Computed values

Compound & Symmetry & Functional & Remark & Calculated VBM–CBM gap [eV] \\
\hline
trigonal CdGe$_2$SeTe$_2$ & P3m1 & LDA & doubtful: the gap is so narrow that the bands may be crossed or inverted & 0.07 \\